crystal & method & length of the breaking C-Cl bond in the transition state [Å] & rigid-slab imaginary frequency at the first-order saddle point, given as a positive number [cm-1] & net adsorbate charge at the transition state from Bader analysis [e] & ZPE difference between transition state and initial state [eV] \\
\hline
CH$_3$Cl* → CH$_3$* + Cl* on the Si-terminated C54-TiSi$_2$(111) surface & rev-vdW-DF2 & 2.50 & 307 & -0.50 & -0.10 \\
the reaction CH3Cl* → CH3* + Cl* on Al/Ir-terminated IrAl(110) & rev-vdW-DF2 & 2.63 & 153 & -0.46 & -0.13 \\